Calculated properties

KNOSi (P2₁2₁2₁) was studied in hybrid DFT (HSE06), where its calculated bandgap equals 4.64 eV. Within DFT (r2SCAN), a dilute Cu dopant in C₂HfTa₂ (P3̄m1) is found to have a ΔH_sol(Cu) of 2.03 eV, a heat of solution of copper at its solubility limit of 2.03 eV, a change in supercell volume due to one Cu atom of -3.0 Å3 and a ΔH_sol(saturation) − ΔH_sol(elemental reference) of 0.00 eV.